First-principles data

- W3Mo2Si10 in No. 69: PBE calculated band gap 0.00 eV